Compound  Symmetry  System  Method  Remark  Result
gas-phase reaction Sc(OiPr)3 + NH3 → Sc(NH2)(OiPr)2 + iPrOH  -  -  transition-state theory on r2SCAN-D4//PBE0-D3(BJ)  not checked against measurements; the saddle lies below the separated products; the reactants first form a complex; the barrier from the reactants' complex may be much higher  log10 of the pseudo-first-order rate constant in s⁻¹ at 100 Pa of co-reactant and 200 °C -0.1; log10 of the pseudo-first-order rate constant in s⁻¹ at 100 Pa of co-reactant and 300 °C 1.4; log10 of the pseudo-first-order rate constant in s⁻¹ at 100 Pa of co-reactant and 400 °C 2.5
surface-bound CH3O on the (10-15) facet of ruthenium  -  periodic surface cell of 1.35 square nanometres  r2SCAN+rVV10//rev-vdW-DF2  at best metastable in rev-vdW-DF2; a forced packing, past saturation  ΔEf per adsorbate at θ = 12.6 nm⁻² (ref. CH4(g), H2O(g), H2(g)) 1.23 eV
LaPdTl  P-62m  structure optimized with r2SCAN  LAK + Boltzmann transport with a constant relaxation time  the same calculation in r2SCAN missed its lab check on Hall coefficients for a constant mean free path; so anisotropic that a polycrystal's value can lie far from the mean  ordinary RH at 295 K (H ∥ a, low-field limit, negative if electron-like) 2.98 ×10⁻¹⁰ m³/C; initial slope dρ_H/dB of the ordinary Hall resistivity at 295 K for B ∥ c (negative if electron-like) 9.20 ×10⁻¹⁰ m³/C; ordinary ⟨RH⟩ (295 K, B → 0, orientation average) 5.06 ×10⁻¹⁰ m³/C
clean (001) surface of monoclinic WO3  -  ordered monolayer of the sulfonic acid C18H38O3S (R-SO3H → RSO3* + H*, R = octadecyl, H* on a surface anion), grafting density 3.69 molecules/nm², 2 per simulation cell  rev-vdW-DF2  this kind of calculation missed its lab check; such changes were mostly too negative  work function shift ΔΦ on coating (vacuum-level step, excluding band bending) -0.01 eV
reaction MoH(NH3)Cp2* → MoHCp2* + NH3* on Mo/N-terminated β-Mo2N(001)  -  -  harmonic transition-state theory on RPBE//rev-vdW-DF2  -  log10 k_fwd (s⁻¹) at 200 °C 9.5; log10 k_fwd (s⁻¹) at 300 °C 10.3; log10 k_fwd (s⁻¹) at 400 °C 10.8
single Zn dopant replacing a host atom 4.4 Å under the Mo(110) surface  -  -  rev-vdW-DF2  this method missed its lab check on pure metals  substitution energy E_sub (Zn on the Mo site, elemental solid reference states) 0.52 eV
monoclinic hafnium oxide  -  H at an interstitial site paired with N at an interstitial site, ground-state configuration in each charge state  DFT-HSE06  not checked against measurements  relaxation volume ΔV_rel of the +2 charge state, Fermi energy at the valence band edge 5.3 Å³; defect relaxation volume in charge state +2 at EF = E_CBM 5.4 Å³; ∂E^f/∂ε_biax, (001) plane, tensile ε > 0, q = +2, EF = VBM -113 meV/%; slope of defect formation energy vs. tensile strain, uniaxial stress along [100], charge +2, Fermi level at the valence band edge 1 meV/%
monoclinic zirconia  -  Li replacing Zr, N↑ − N↓ equivalent to 0 μB at q = -1 and 1 μB at q = -2  HISS  one charge is never the lowest (negative U); one vibration describes it poorly; from an extrapolated curve; such barriers missed their lab check, and real ones can be far lower  classical barrier for electron capture at charge state -1 (configuration-coordinate diagram) 0.12 eV; electron capture barrier from Marcus theory (initial charge state -1) 0.03 eV
HfSiO4  I41/amd  P on Si's site, net spin 1 μB at charge 0 and 0 μB at charge -1  DFT-HSE06  one charge is never the lowest (negative U); it has rearranged away from the named sites; one vibration describes it poorly; such barriers missed their lab check, and real ones can be far lower  classical barrier for electron capture at charge state 0 (configuration-coordinate diagram) 0.01 eV; electron capture barrier from Marcus theory (initial charge state 0) 0.00 eV; classical hole-capture energy barrier from the crossing of the configuration-coordinate curves, initial charge -1 1.21 eV; Marcus barrier for hole capture in charge state -1 0.41 eV
dissociative electron attachment to gas-phase AsO(OH) producing AsO⁻ and OH  -  -  CCSD(T)//ωB97X-D3(BJ)  not checked against measurements  minimum energy thermochemically required for the reaction at 0 K 2.70 eV
H_i in a melt-quenched a-InGaZnO4 model, dT/dt = -3 K/ps during the quench  -  number of atoms: 168, sample index: 2, Fermi level: CBM, reference: ½H2  HSE06 (relaxed in HSE06)  a learned potential made the glass; not checked against measurements  formation energy E^f[X^q] of the lowest-energy site, q = +1 -0.93 eV; ΔEf(q = -1) at the lowest-energy site, with q = -1 limited to the hydride 0.88 eV; formation energy of a hydroxyl with two nearby trapped electrons at the most stable site in charge state -1 0.45 eV
HF-aided aqueous reaction of water with the SiO2 model cluster Si(OH)3-OSi(OH)3 that breaks the Si–O bond  -  extra explicit waters: 3, etchant: 1 M, mechanism: associative  LC-ωPBE-D3(BJ)/SMD//B3LYP-D4  this method missed its lab check; the change with temperature is unreliable  log10(k_Eyring/s⁻¹) per bond at 80 °C with 1 mol/L etchant -2.1
BuNH2 adsorbed on amorphous Si3N4 with 4.3 NH2 and 4.3 NH per nm²  -  non-dissociative adsorption, θ = 0.86 nm⁻²  ωB97M-V//r2SCAN+rVV10  not checked against measurements; one small patch, and a learned potential made the glass; the surface is metastable, as it has a lower form; a bond of the surface opens  E_ads (negative for stable adsorption) -0.91 eV
amorphous mixed oxide of indium, gallium and zinc in the atomic proportions 1:1:4  -  Zn atom (bonded to 4 O at 1.91 to 2.00 Å), quenched, defect-free, sample ID 4  HSE06 on r2SCAN geometries  such values missed their lab check; a learned potential made the glass  C_Q(⁶⁷Zn) 22.9 MHz
dissociative electron capture by gaseous SeHI to give SeI + H⁻  -  -  ωB97M-V//ωB97X-D3(BJ)  not checked against measurements  minimum energy thermochemically required for the reaction at 0 K 2.16 eV
gaseous Co(PF3)2  -  name: bis(trifluorophosphine)cobalt  ωB97X-D3(BJ)  -  zero-point energy 0.564 eV
ligand-transfer intermediate in the gas-phase reaction HfF4 + BH3 → HfHF3 + BH2F  -  S = 0, new bonds formed and old bonds not yet broken  ωB97X-D3(BJ)  -  r(B–F) for the bond made in the reaction 1.53 Å; Mayer bond order (MBO) of the B–F bond created during the reaction 0.67
gaseous Ir(allyl)  -  name: (allyl)iridium  PBE0-D3(BJ)//ωB97X-D3(BJ)  not checked against measurements  vertical IP 6.96 eV; adiabatic ionization energy (AIE) 6.94 eV; electron affinity (vertical) 0.70 eV; electron affinity (adiabatic) 0.75 eV; anion vertical electron detachment energy (VEDE) 0.74 eV
formation of Nb(SiCl2F)F4 from NbF5 and SiCl2 via gas-phase insertion  -  -  ωB97M-V//ωB97X-D3(BJ)  this method missed its lab check on transition metals' reaction enthalpies  reaction enthalpy ΔHr (298 K) -109.6 kJ mol⁻¹; molar Gibbs energy change on reaction at 100 °C and a pressure of 1 bar -54.0 kJ mol⁻¹; molar Gibbs energy change on reaction at 200 °C and a pressure of 1 bar -38.2 kJ mol⁻¹; molar Gibbs energy change on reaction at 300 °C and a pressure of 1 bar -22.6 kJ mol⁻¹; molar Gibbs energy change on reaction at 400 °C and a pressure of 1 bar -6.9 kJ mol⁻¹
cobalt  Fm-3m  free-standing 0.56 nm diameter [111] nanowire, 14 atoms per period  DFT-PBEsol  a lower magnetic state may have been missed  density of states at the Fermi level 1.35 states/(eV atom)
V_O in a-In-Ga-O (In:Ga = 1:2)  -  sample #7, 180 atoms  HISS + transition-state theory with r2SCAN prefactors  a learned potential made the glass; not checked against measurements  log10 of the defect diffusion coefficient in cm²/s at 100 °C, with the Fermi level at the CBM and trapping at charge 0 -35.0; log10 of the defect diffusion coefficient in cm²/s at 200 °C, with the Fermi level at the CBM and trapping at charge 0 -27.6; log10 of the defect diffusion coefficient in cm²/s at 300 °C, with the Fermi level at the CBM and trapping at charge 0 -22.7; log10 of the defect diffusion coefficient in cm²/s at 400 °C, with the Fermi level at the CBM and trapping at charge 0 -19.3
amorphous mixed oxide of indium, gallium and zinc in the atomic proportions 4:1:1  -  O atom (bonded to 3 In and 1 Zn at 2.00 to 2.22 Å), quenched, defect-free, sample ID 3  DFT-r2SCAN  such values missed their lab check; a learned potential made the glass  C_Q (e²qQ/h) of ¹⁷O -1.69 MHz; quadrupole asymmetry parameter η 0.78
slab model of the tetragonal Hf0.5Zr0.5O2 (110) surface (P42/nmc, free-standing, 6 cation layers)  -  indexing cell: 3.6 × 3.6 × 5.2 Å, cation order: alternating Hf/Zr planes, HCl coverage: 2 per 26 Å² cell on each face  HSE06 on r2SCAN+rVV10 geometries  this method missed its lab check; it may have no barrier to the lower form; sensitive to the arrangement of H; only metastable; the k-mesh can miss a band edge  ionization energy from the bulk VBM averaged over both surfaces 9.62 eV
Mo–Pt pair (neutral atoms, isolated)  -  lowest state found, E(AB) − E(A) − E(B)  scalar-relativistic Hartree-Fock  not checked against measurements  interatomic potential energy U(r) at r = 0.35 Å 10939.1 eV; interatomic potential energy U(r) at r = 0.4 Å 7513.3 eV; interatomic potential energy U(r) at r = 0.45 Å 5232.2 eV; interatomic potential energy U(r) at r = 0.5 Å 3708.6 eV; interatomic potential energy U(r) at r = 0.6 Å 2010.4 eV; interatomic potential energy U(r) at r = 0.7 Å 1164.6 eV